With LAK with a full core hole on r²SCAN geometries, we obtain for an O atom (neighbours Ga at 1.89 Å (which has 5 O), Zn at 2.08 Å (5 O), In at 2.10 Å (6 O), In at 2.26 Å (6 O)) in a-InGaZnO (In:Ga:Zn = 4:2:3) (pristine, quenched model 4, 1 eV broadening, energies calibrated against the measured ZnO peak) (remark: such values missed their lab check; a learned potential made the glass) a peak energy of the O K-edge absorption (5th of 5 peaks) of 546.8 eV.
Calculations on an O atom (neighbours Ga at 1.85 Å (which has 4 O), Ga at 1.88 Å (4 O), In at 2.12 Å (5 O); 2.57 Å from the defect) at an O vacancy (charge 0; the missing O was bonded to 1 In, 1 Ga and 1 Zn; nearest metals Zn at 1.5 Å, Ga at 1.6 Å, In at 2.5 Å, Ga at 3.1 Å and Ga at 3.1 Å) in a-InGaZnO (In:Ga:Zn = 1:3:2) (1 eV smearing, energy calibration from the experimental ZnO peak position) with r²SCAN with a full core hole (remark: such values missed their lab check; a learned potential made the glass) yield a peak energy of the O K-edge absorption (5th of 5 peaks) of 547.3 eV.
Calculations on an O atom (neighbours Ga at 1.84 Å (which has 4 O), Zn at 1.95 Å (4 O), Ga at 1.98 Å (5 O)) in a-InGaZnO (In:Ga:Zn = 1:2:1) (pristine, quenched model 4, 1 eV broadening, energies calibrated against the measured ZnO peak) with r²SCAN with half a core hole (remark: such values missed their lab check; a learned potential made the glass) yield a peak energy of the O K-edge absorption (5th of 5 peaks) of 546.1 eV.
Calculations on an O atom (neighbours Zn at 1.94 Å (which has 4 O), In at 2.07 Å (6 O), In at 2.10 Å (6 O)) in amorphous InGaZnO4 (cooled at 3 K/ps) (defect-free, quenched sample 3, 1 eV broadening, energy scale calibrated to ZnO's measured peak) with LAK with a full core hole on r²SCAN geometries (remark: such values missed their lab check; a learned potential made the glass) yield a peak energy of the O K-edge absorption (5th of 5 peaks) of 547.2 eV.
With r²SCAN with a full core hole, we obtain for an O atom (neighbours Zn at 2.00 Å (which has 3 O), In at 2.06 Å (5 O), In at 2.11 Å (5 O); 2.92 Å from the defect) at an O vacancy (charge 0; the missing O was bonded to 3 In and 1 Zn; nearest metals Zn at 1.8 Å, In at 1.9 Å, In at 2.1 Å, In at 2.2 Å and In at 3.6 Å) in a-InGaZnO (In:Ga:Zn = 2:1:1) (1 eV smearing, energy calibration from the experimental ZnO peak position) (remark: such values missed their lab check; a learned potential made the glass; includes a lasting rearrangement of the glass) a peak energy of the O K-edge absorption (5th of 5 peaks) of 545.3 eV.
Calculations on an O atom (neighbours Zn at 1.97 Å (which has 4 O), Zn at 1.99 Å (4 O), Zn at 1.99 Å (4 O), In at 2.16 Å (5 O)) in amorphous In-Zn oxide (In:Zn = 1:3) (defect-free, quenched sample 1, 1 eV broadening, energy scale calibrated to ZnO's measured peak) with LAK with a full core hole on r²SCAN geometries (remark: such values missed their lab check; a learned potential made the glass) yield a peak energy of the O K-edge absorption (5th of 5 peaks) of 546.7 eV.
Calculations on an O atom (neighbours Ga at 1.81 Å (which has 4 O), Ga at 1.83 Å (4 O), In at 2.19 Å (6 O); 1.63 Å from the defect) at an O vacancy (charge +2; the missing O was bonded to 1 In and 3 Ga; nearest metals In at 2.0 Å, Ga at 2.3 Å, Ga at 2.5 Å, Ga at 2.6 Å and Ga at 2.9 Å) in amorphous indium-gallium oxide (1:1 In:Ga) (1 eV smearing, energy calibration from the experimental ZnO peak position) with r²SCAN with half a core hole (remark: such values missed their lab check; a learned potential made the glass) yield a peak energy of the O K-edge absorption (5th of 6 peaks) of 545.3 eV and a peak energy of the O K-edge absorption (6th of 6 peaks) of 547.2 eV.
Calculations on an O atom (neighbours Zn at 2.02 Å (which has 3 O), Zn at 2.03 Å (5 O), In at 2.06 Å (5 O), In at 2.15 Å (5 O); 2.67 Å from the defect) at an O vacancy (charge 0; the missing O was bonded to 3 In and 1 Zn; nearest metals Zn at 1.8 Å, In at 2.0 Å, In at 2.5 Å, In at 2.7 Å and Zn at 2.8 Å) in amorphous In-Zn oxide (In:Zn = 1:1) (1 eV broadening, energy scale calibrated to ZnO's measured peak) with r²SCAN with half a core hole (remark: such values missed their lab check; a learned potential made the glass) yield a peak energy of the O K-edge absorption (5th of 5 peaks) of 545.9 eV.